rhombohedral Al3 Ga4 N7 (space group R3m, No. 160) by PET-OMat-S (machine-learned potential) => Voigt–Reuss–Hill shear modulus 153.9 GPa, VRH Young's modulus 372.4 GPa, elastic stiffness coefficient c11 472.2 GPa, elastic stiffness coefficient c12 108.6 GPa, elastic stiffness coefficient c13 60.67 GPa, elastic stiffness coefficient c33 518.9 GPa
CsCa4P2As (space group P4/mmm) by PET-MAD-S 1.6 (machine-learned potential) => Voigt–Reuss–Hill shear modulus 10.30 GPa, VRH Young's modulus 26.23 GPa, elastic stiffness coefficient c11 61.30 GPa, elastic stiffness coefficient c12 12.73 GPa, elastic stiffness coefficient c13 3.23 GPa, elastic stiffness coefficient c33 28.24 GPa
orthorhombic Mn1 Pt5 (space group Cmmm, No. 65) by PET-OMat-S (machine-learned potential) => Voigt–Reuss–Hill shear modulus 62.10 GPa, VRH Young's modulus 168.1 GPa, Poisson's ratio (Voigt–Reuss–Hill average) 0.353, polycrystalline longitudinal elastic wave velocity vl 3.833 km s⁻¹, shear sound speed (polycrystalline) 1.827 km s⁻¹, θD from the mean sound velocity 246.3 K
Ge2SnTe2S2 (space group Cm) by PET-OMAD-S (machine-learned potential) => Voigt–Reuss–Hill shear modulus 14.81 GPa, VRH Young's modulus 38.95 GPa, maximum zone-centre vibrational frequency of the computational cell 255.9 cm⁻¹, E_mix (ref. Ge2SnTe4 and Ge2SnS4, both C2/m) 18.15 meV/atom, Poisson's ratio (Voigt–Reuss–Hill average) 0.315, polycrystalline longitudinal elastic wave velocity vl 3.139 km s⁻¹
tetragonal As1 Ge1 Ti1 (space group I4mm, No. 107) by PET-OMat-S (machine-learned potential) => Voigt–Reuss–Hill shear modulus 78.93 GPa, VRH Young's modulus 188.6 GPa, elastic stiffness coefficient c11 182.0 GPa, elastic stiffness coefficient c12 81.48 GPa, elastic stiffness coefficient c13 56.40 GPa, elastic stiffness coefficient c33 176.7 GPa
orthorhombic In5 Zn1 (space group Cmmm, No. 65) by MACE-MPA-0 (machine-learned potential) (remark: doubtful: it relaxed to a cell whose proportions differ from the given one's by over 8%) => Voigt–Reuss–Hill shear modulus 3.71 GPa, VRH Young's modulus 10.75 GPa, Poisson's ratio (Voigt–Reuss–Hill average) 0.449, polycrystalline longitudinal elastic wave velocity vl 2.393 km s⁻¹, shear sound speed (polycrystalline) 0.729 km s⁻¹, θD from the mean sound velocity 84.17 K
cubic Al1 Mn1 Ni1 W1 (space group F-43m, No. 216) by MACE-MPA-0 (machine-learned potential) => Voigt–Reuss–Hill shear modulus 49.03 GPa, VRH Young's modulus 135.3 GPa, elastic stiffness coefficient c11 218.3 GPa, elastic stiffness coefficient c12 172.5 GPa, elastic stiffness coefficient c44 81.10 GPa, Poisson's ratio (Voigt–Reuss–Hill average) 0.380
hexagonal B1 Ba1 O3 P1 Sr2 (space group P6_3mc, No. 186) by MACE-MPA-0 (machine-learned potential) => Voigt–Reuss–Hill shear modulus 33.31 GPa, VRH Young's modulus 82.17 GPa, maximum zone-centre vibrational frequency of the computational cell 1197 cm⁻¹, E_mix (ref. Sr3BPO3 and Ba3BPO3, both P63/mmc) -5.617 meV/atom, Poisson's ratio (Voigt–Reuss–Hill average) 0.233, polycrystalline longitudinal elastic wave velocity vl 4.790 km s⁻¹